cubic rocksalt (B1) GaN with magnesium and silicon substituting 16.7% and 16.7% of the cations, respectively (zero stress, one Ga32Mg8Si8N48 special quasirandom structure (SQS)) was studied in LDA (remark: the same calculation in r2SCAN+rVV10 missed its lab check), where its energy relative to the wurtzite phase equals 621.1 meV per formula unit.